| crystal | symmetry | case | experiment | functional | remark | result |
|---|---|---|---|---|---|---|
| ZnSiCl6 | - | sheet | - | r2SCAN meta-GGA | - | EA 3.47 eV |
| Au4O3S3 | C2 | +3% biaxial strain in the (001) plane | - | DFT-LDA | - | longest Au–neighbour distance in the first coordination sphere 2.362 Å; lattice strain Δd/d$_{0}$ of the (001) planes -2.443 % |
| tetragonal K$_{2}$NaCl$_{3}$ | I4/mmm | (001) in-plane biaxial strain of -1% | - | DFT (PBE) | - | unit-cell edge length a 4.338 Å; c lattice constant 18.39 Å; crystallographic density D$_{x}$ 1.992 g/cm^3; average nearest-neighbor distance 2.980 Å; minimum first-shell coordination distance d$_{min}$ of Na 2.913 Å; longest Na–neighbour distance in the first coordination sphere 3.067 Å |
| orthorhombic HfTa$_{3}$Si$_{4}$ | Pmmm | under 10 GPa | - | DFT (PBEsol) | - | computed energy band gap 0.00 eV |
| rock-salt TiN | Fm-3m | - | C44 = 170 GPa (cubic), Poisson's ratio = 0.25, longitudinal speed of sound = 9.4 km/s (Brillouin scattering), transverse speed of sound = 5.72 km/s (Brillouin scattering), Debye temperature = 636 K (B1, calorimetric, computed per mole of metal atoms, not per mole of all atoms, low-temperature specific heat) | rVV10 | - | elastic tensor component C$_{33}$ 557.9 GPa; elastic tensor component C$_{44}$ 159.2 GPa; ν (Hill average) 0.226; longitudinal wave velocity of the polycrystalline aggregate 9.834 km s⁻¹; aggregate shear-wave velocity V$_{S}$ 5.848 km s⁻¹; θ$_{D}$ from elastic constants 901.9 K |
| B2 LiAu | - | - | - | DFT (PBEsol) | - | DOS near E$_{F}$ (about ±0.2 eV) 0.241 states/eV per atom |
| cubic pyrochlore Bi$_{2}$Ti$_{2}$O$_{7}$ | - | - | - | LAK | - | electron effective mass 1.16 m0 |
| rhombohedral LiBiO$_{3}$ | R$\bar{3}$ | - | - | DFT (PBEsol) | without LO-TO splitting | top zone-centre optical mode 542 1/cm |
| 6H-ZnSe | - | uniaxial ε_[1$\bar{1}$00] = +3%, ε$_{⊥}$ = 0 | unstrained ZnSe (phase not stated): band gap = 2.8 eV (77 K) | RPBE | - | computed energy band gap 1.38 eV |
| tetragonal Ba$_{2}$BiTaO$_{6}$ | P4/mmm | - | - | r2SCAN meta-GGA | - | DOS near E$_{F}$ (about ±0.2 eV) 0.100 states/eV per atom |
| Sc3InAl2N6 | P4mm | - | - | DFT (PBE) | - | electron effective mass 0.25 m0 |
| tetragonal Hf$_{4}$NbN$_{5}$ | I4/mmm | - | - | PET-OMat-S (machine-learned potential) | - | elastic tensor component C$_{44}$ 89.57 GPa; ν (Hill average) 0.289; longitudinal wave velocity of the polycrystalline aggregate 5.858 km s⁻¹; aggregate shear-wave velocity V$_{S}$ 3.192 km s⁻¹; θ$_{D}$ from elastic constants 469.0 K |